First-principles data

formula; symmetry; system; method; energy relative to the unstrained structure [meV atom⁻¹]; uniaxial stress σ (positive in tension) [GPa]
Si11GeN16; P1; -2% uniaxial strain along [001]; r²SCAN; 4.945; -7.183
Fe3Co; Cmmm; -0.75% uniaxial strain along [001]; MEAM (force field); 0.451; -1.659